crystal & symmetry & case & measured & theory & remark & result \\
\hline
cadmium zinc telluride (Cd$_{2}$ZnTe$_{3}$) & C2, No. 5 & - & - & bond-order (force field) & without LO-TO splitting & ω$_{max}$(Γ) 229 1/cm \\
strontium silver rhodium fluoride (SrAg$_{2}$RhF$_{8}$) & P2/m, No. 10 & neutral $\mathrm{V_{Ag}}$, supercell of 36 atoms & - & r2SCAN & - & max. atomic spin moment m$_{s}$ 0.540 Bohr magnetons \\
calcium zinc antimonide (CaZn$_{2}$Sb$_{2}$) & Amm2, No. 38 & (110) face, d$_{slab}$ = 12.2 Å & - & LDA & doubtful: the cells may differ in a second way, such as a distortion that only some of them made, so their differences needn't come from the stated change & CBM depth below vacuum 3.9 eV \\
(010) intermetallic NiCu$_{4}$Al$_{2}$ surface & Cm, No. 8 & d$_{slab}$ = 8.9 Å & - & HSEsol & - & work function φ 4.6 eV \\
intermetallic Co$_{2}$PdAu$_{6}$ & C2/m, No. 12 & - & - & r2SCAN & - & formation energy 0.1 eV per atom \\
Sb$_{4}$Te$_{7}$Y & P$\bar{3}$m1, No. 164 & $\mathrm{Nb_{Sb}}$ (6-fold site), 1 out of 12 & - & HSE06+D3(BJ) & - & density of electronic states g(E) within roughly 0.4 eV on either side of the Fermi level 0.458 states/eV per atom \\
ISSb & C2/m, No. 12 & $\mathrm{Br_{I}}$, 1 out of 12 & - & r2SCAN+rVV10 & - & substitutional energy -0.3 eV \\
copper bismuth sulfide (CuBiS$_{2}$) & R$\bar{3}$m, No. 166 & (11$\bar{2}$0) face, d$_{slab}$ = 4.2 Å & bulk CuBiS2 (Pnma): band gap 1.65 eV & PBEsol & - & calculated direct gap E$_{g}$,dir 2.007 eV \\
intermetallic VWFe$_{2}$ & - & (110) slab, film thickness ~8 Å & - & HSE06 & - & calculated electronic band gap 0.0 eV \\
La4Zn3Ga & R-3m & Y substituting for La (next to 1 Ga and 7 Zn), 1 in 16 & - & HSE06 & - & density of electronic states g(E) within roughly 0.4 eV on either side of the Fermi level 0.774 states/eV per atom \\
palladium selenide (Pd$_{5}$Se) & C2/m, No. 12 & - & - & vdW-DF2 & doubtful: it includes the strain energy of another functional's geometry & formation energy 0.1 eV per atom \\
PdPt3S4 & P42/m & neutral Pt vacancy (site 1 of 2), 32-atom cell, from the pure elements & - & r2SCAN+SOC & - & E$_{form}$ 2.2 eV \\
intermetallic Hf$_{2}$FeCoNi$_{5}$ & P$\bar{1}$, No. 2 & - & - & PBEsol+DMFT & - & largest local d moment surviving at long times in the paramagnet 1.553 Bohr magnetons; largest instantaneous d-shell magnetic moment 2.193 Bohr magnetons \\
(11$\bar{2}$0) AgInSeTe surface & R3m, No. 160 & d$_{slab}$ = 4.4 Å & - & HSE06 & - & CBM depth below vacuum 3.7 eV \\
intermetallic MnAl$_{3}$ & I4/mmm, No. 139 & $\mathrm{Zn_{Al}}$ (site 1 of 2), 1 out of 27 & - & PBEsol & - & lattice parameter along the a axis 3.746 Å; cell parameter along the c axis 7.812 Å; mean dopant–neighbour distance over the 12 closest atoms 2.681 Å; volume change per atom -0.420 % \\
L21 NiRh$_{2}$Sn & - & $\mathrm{Co_{Rh}}$, 1 out of 16 & - & r2SCAN & doubtful: the average over energy may be far from the value at the Fermi level itself, and can even change the other way & degree of spin polarisation around E$_{F}$ -55.67 % \\
sodium hydride (NaH) & Fm$\bar{3}$m, No. 225 & (001) face, d$_{slab}$ = 9.6 Å & - & r2SCAN+D3(BJ) & - & CBM depth below vacuum 0.7 eV \\
BaSi2 & P6/mmm & Au substituting for Si, 6.25% Au & - & HSE06 & - & density of electronic states g(E) within roughly 0.4 eV on either side of the Fermi level 0.405 states/eV per atom \\
Cd$_{2}$S$_{2}$SeSn & P3m1, No. 156 & neutral $\mathrm{S_{Sn}}$, 24 atoms per supercell, pure elements as reference & - & rev-vdW-DF2 & - & E$_{form}$ 1.7 eV \\
LaYPdCu & F-43m & (110) surface, 5.0 Å film & - & r2SCAN+SOC & - & work function φ 2.7 eV \\
intermetallic Y$_{4}$Ga$_{3}$Al & Pmm2, No. 25 & neutral $\mathrm{V_{Y}}$ (next to 2 Al and 5 Ga), 32 atoms per supercell, pure elements as reference & - & r2SCAN & - & E$_{form}$ 3.6 eV \\
intermetallic WCo$_{5}$ & P$\bar{6}$2m, No. 189 & vanadium atom occupying a tungsten lattice site, 1 out of 6 & - & PBEsol & doubtful & substitutional energy -0.4 eV \\
hexagonal GaInO$_{3}$ & - & $\mathrm{Co_{Ga}}$, 1 out of 8 & - & PBEsol+DMFT & - & largest local d moment surviving at long times in the paramagnet 3.739 Bohr magnetons; largest instantaneous d-shell magnetic moment 3.770 Bohr magnetons \\
Cr3Si-type Nb$_{3}$Pt & - & $\mathrm{Al_{Nb}}$, 1 out of 24 & - & r2SCAN & - & density of electronic states g(E) within roughly 0.4 eV on either side of the Fermi level 0.932 states/eV per atom \\